compound & system & theory & remark & result \\
\hline
layered hexagonal GaN doped with 33.3 cat% Lu, held flat & wz (0001) in-plane lattice, ε$_{∥}$ = -2%, 1 SQS, Ga$_{32}$Lu$_{16}$N$_{48}$ & r2SCAN+rVV10 & - & V/N$_{cation}$ 25.46 Å³; axial ratio c/a 1.650; average in-plane normal stress, (σ$_{1}$ + σ$_{2}$)/2, tension positive -18.1 GPa \\
layered hexagonal AlN co-doped with 8.33 cat% Ga and 8.33 cat% Lu, held flat & fully relaxed, single Al$_{40}$Ga$_{4}$Lu$_{4}$N$_{48}$ SQS & r2SCAN+rVV10 & - & V/N$_{cation}$ 20.56 Å³; axial ratio c/a 1.268 \\
polar orthorhombic (Pca21) HfO$_{2}$ with Y on 6.25% of the cation sites and compensating vacancies on 1.56% of the O sites & (111) film with ε$_{xx}$ = ε$_{yy}$ = +3% in the film plane, one Hf$_{30}$Y$_{2}$O$_{63}$ SQS supercell, homogeneous reversal via space group Pbcm, O atoms traversing the cation planes & r2SCAN+rVV10 & - & transition-state cell volume normalised by the number of cation sites 34.05 Å³; calculated bandgap energy (at the transition state) 3.93 eV \\
HfO$_{2}$:N,H in the polar Pca21 orthorhombic phase, 1.56% N and 1.56% H anion-site substitution & mechanically free, Hf$_{32}$O$_{62}$NH cell, lowest of the unconstrained pathways found for reversing the polarization of 32 formula units & r2SCAN+rVV10 & - & transition-state cell volume normalised by the number of cation sites 32.90 Å³; calculated bandgap energy (at the transition state) 4.42 eV \\
wurtzite AlN with Y on 33.3% of the cation sites & (0001) film at +1% biaxial strain, one quasi-random Al32Y16N48 cell, lowest unconstrained path found for polarization reversal in 48 formula units & r2SCAN+rVV10 & - & transition-state cell volume normalised by the number of cation sites 25.85 Å³; c/a (TS) 1.547; calculated bandgap energy (at the transition state) 2.99 eV \\
wurtzite-structure GaN containing 12.5 at.% strontium and 12.5 at.% germanium relative to total cations & unstressed, one Ga$_{36}$Sr$_{6}$Ge$_{6}$N$_{48}$ SQS, uniform polarity inversion across the flat-layer hexagonal state & r2SCAN+rVV10 & - & transition-state cell volume normalised by the number of cation sites 24.31 Å³; c/a (TS) 1.394; calculated bandgap energy (at the transition state) 1.08 eV \\
Y-substituted Pbca Hf$_{0.25}$Zr$_{0.75}$O$_{2}$ (antipolar orthorhombic), Y/(all cations) = 12.5%, compensating O vacancy site fraction = 3.12% & fully relaxed, single Zr$_{21}$Hf$_{7}$Y$_{4}$O$_{62}$ SQS & r2SCAN+rVV10 & - & V/N$_{cation}$ 34.28 Å³ \\
wurtzite-structure GaN containing 4.17 at.% lithium and 8.33 at.% titanium relative to total cations & stress-free, single Ga$_{42}$Ti$_{4}$Li$_{2}$N$_{48}$ special quasirandom structure, lowest-barrier path found without constraints for polarization reversal in 48 formula units & r2SCAN+rVV10 & - & transition-state cell volume normalised by the number of cation sites 23.30 Å³; c/a (TS) 1.641; calculated bandgap energy (at the transition state) 2.09 eV \\
polar orthorhombic (Pca21) ZrO$_{2}$ with Nd on 6.25% of the cation sites and compensating vacancies on 1.56% of the O sites & +2% biaxially strained (001) film, disorder represented by a single Zr$_{30}$Nd$_{2}$O$_{63}$ SQS, concerted polarization flip along the tetragonal pathway & r2SCAN+rVV10 & the band's highest image may be no saddle; the tetragonal structure is distorted; 4f levels left out & transition-state cell volume normalised by the number of cation sites 35.59 Å³; calculated bandgap energy (at the transition state) 3.84 eV \\
polar orthorhombic (Pca21) ZrO$_{2}$ with Be on 3.12% of the cation sites and compensating vacancies on 1.56% of the O sites & Zr$_{31}$BeO$_{63}$ SQS supercell, one configuration, matched to the polar phase's (001) plane at +2% biaxial strain, own lowest-energy orientation & r2SCAN+rVV10 & - & V/N$_{cation}$ 34.85 Å³; average in-plane normal stress, (σ$_{1}$ + σ$_{2}$)/2, tension positive 6.6 GPa \\
polar orthorhombic (Pca21) Hf0.25Zr0.75O2 with Ca on 6.25% of the cation sites and compensating vacancies on 3.12% of the O sites & stress-free, one quasi-random Zr23Hf7Ca2O62 cell, uniform polarization reversal with the polar and spacer layers swapping roles & r2SCAN+rVV10 & - & transition-state cell volume normalised by the number of cation sites 34.12 Å³; calculated bandgap energy (at the transition state) 4.07 eV \\
layered hexagonal AlN co-doped with 8.33 cat% Be and 8.33 cat% Zr, held flat & fully relaxed, single Al$_{40}$Be$_{4}$Zr$_{4}$N$_{48}$ SQS & r2SCAN+rVV10 & - & V/N$_{cation}$ 20.03 Å³; axial ratio c/a 1.286 \\
Ho-substituted Pbca Hf$_{0.5}$Zr$_{0.5}$O$_{2}$ (antipolar orthorhombic), Ho/(all cations) = 12.5%, compensating O vacancy site fraction = 3.12% & fully relaxed, single Hf$_{14}$Zr$_{14}$Ho$_{4}$O$_{62}$ SQS & r2SCAN+rVV10 & - & V/N$_{cation}$ 34.09 Å³ \\
antipolar orthorhombic (Pbca) HfO2 with La on 12.5% of the cation sites and compensating vacancies on 3.12% of the O sites, with the dopants filling adjacent cation planes in turn, normal to the polar phase's a axis & stress-free, Hf28La4O62 cell & r2SCAN+rVV10 & - & V/N$_{cation}$ 34.35 Å³ \\
NaCl-type ZnO with sodium substituting for 4.17% of the cations and charge-balancing vacancies at 2.08% of the oxygen positions & fully relaxed, single Zn$_{46}$Na$_{2}$O$_{47}$ SQS & r2SCAN+rVV10 & - & V/N$_{cation}$ 19.37 Å³ \\
Be-doped m-HfO$_{2}$ (P21/c), 3.12 cat% Be, with 1.56% compensating O vacancies & Hf$_{31}$BeO$_{63}$ SQS supercell, one configuration, matched to the polar phase's (111) plane at -2% biaxial strain, own lowest-energy orientation & r2SCAN+rVV10 & the monoclinic phase is strongly distorted & V/N$_{cation}$ 33.98 Å³; average in-plane normal stress, (σ$_{1}$ + σ$_{2}$)/2, tension positive -2.4 GPa \\